First-principles data

compound; symmetry; system; functional; result
AlN; F-43m; -; PBEsol; highest zone-center phonon frequency of the computed cell 651.5 cm-1
As1 Bi1 Hg4 Sr1; No. 160; (1+1) SL; PET-OMAD-S (machine-learned potential); highest zone-center phonon frequency of the computed cell 119.8 cm-1
As1 Cu3 P1 Y1; No. 156; (1+1) SL; PET-MAD-S 1.6 (machine-learned potential); highest zone-center phonon frequency of the computed cell 263.1 cm-1
CaCo2Ga2; Fddd; -; MACE-MPA-0 (machine-learned potential); highest zone-center phonon frequency of the computed cell 271.4 cm-1
La2 Nb1 O8 Ta1; No. 8; (1+1) SL; MACE-MPA-0 (machine-learned potential); highest zone-center phonon frequency of the computed cell 791.3 cm-1
Ni1 Ta1; No. 51; -; MACE-MPA-0 (machine-learned potential); highest zone-center phonon frequency of the computed cell 206.3 cm-1
In2 Pb1 Sr1 Zn1; No. 107; -; PET-OMat-S (machine-learned potential); highest zone-center phonon frequency of the computed cell 157.9 cm-1
Bi1 Ge1 S2 Sc1 Te2; No. 44; (1+1) SL; PET-MAD-S 1.6 (machine-learned potential); highest zone-center phonon frequency of the computed cell 317.0 cm-1
Li1 Lu1 Pd1 Si1; No. 216; -; PBEsol; "highest zone-center phonon frequency of the computed cell 375.0 cm-1; νH 0.303; aggregate compressional wave velocity VP 4.581 km/s; transverse sound velocity vt of the polycrystalline aggregate 2.436 km/s; elastic Debye temperature θD 324.8 K"
CaPt2Sb2; P4/nmm; -; PET-MAD-S 1.6 (machine-learned potential); highest zone-center phonon frequency of the computed cell 199.8 cm-1
As2 Er1 P2 Pd2 Y1; No. 99; (1+1) SL; MACE-MPA-0 (machine-learned potential); highest zone-center phonon frequency of the computed cell 236.7 cm-1